formula & system & method & remark & result \\
\hline
β-trisilicon tetranitride & Ir in an interstitial position (Ir_{i}), M_tot = 0 μ_B at q = -1, M_tot = 1 μ_B at q = -2 & r2SCAN meta-GGA & one charge is never the lowest (negative U); from an extrapolated curve; such barriers missed their lab check, and real ones can be far lower & electron capture barrier from Marcus theory (initial charge state -1) 0.09 eV; hole capture barrier from Marcus theory (initial charge state -2) 1.06 eV \\
AlN:Gd (16.7 cat%), layered hexagonal structure with the layers fixed flat & Al40Gd8N48 SQS supercell, one configuration, coherent with wurtzite (0001) at 0% biaxial strain & r²SCAN+rVV10 & - & effective coordination number around Al 3.4; mean bond length at Al sites 1.836 Å; effective coordination number around Gd 4.3; mean bond length at Gd sites 2.202 Å; effective coordination number around N 3.0; mean bond length at N sites 1.847 Å \\
attack of F⁻(aq) that cleaves the In–O linkage in In(OH)2(H2O)–OSi(OH)3 (a molecular model of indium silicate) & microsolvated by 3 additional H2O, etchant at 1 M, associative route (new group binds the metal first), not the lowest identified & PBE0-D3(BJ)/SMD//B3LYP-D4 & this method missed its lab check; the metal has fewer neighbors than in many solids, so may react far more easily than its film; the metal may hold too few waters; ωB97M-V's barriers on metals are below measured ones; forms with a further bridge, which can be much lower, were left out & maximum Gibbs energy rise from the reactants or any minimum to a later transition state at 25 °C 32.7 kJ mol⁻¹ \\
the gas-phase dissociation SiHBrI2 → SiHI2 + Br & - & r²SCAN-D4//ωB97X-D3(BJ) & not checked against measurements & ΔE_diss(0 K) 3.65 eV \\